TiSe (Pnma)
functional: BEEF-vdW
formation energy per atom: -1.06 eV/atom
expt.: TiSe (phase not stated): formation enthalpy = -222 kJ/mol (298.15 K, provisional value, uncertainty 42 kJ/mol, phase homogeneity range uncertain, calorimetry)

RhPtZnCd (Pmmm)
functional: AM05
remark: doubtful: it includes the strain energy of another functional's geometry
formation energy per atom: -0.30 eV/atom

YBiO2I2 (P4mm)
functional: DFT-LDA
formation energy per atom: -2.26 eV/atom

NaLiCdSnTe4 (No. 82)
functional: vdW-DF-cx
formation energy per atom: -0.47 eV/atom

BAl3N2As2 (No. 8)
functional: MACE-MPA-0 (machine-learned potential)
formation energy per atom: -0.59 eV/atom

SrAgIn2Ge (No. 107)
functional: SevenNet-l3i5 (machine-learned potential)
formation energy per atom: -0.34 eV/atom

TiWSi4 (F222)
functional: BEEF-vdW
formation energy per atom: -0.40 eV/atom

Na2YLiI5Br (P1)
functional: DFT (PBEsol)
formation energy per atom: -1.55 eV/atom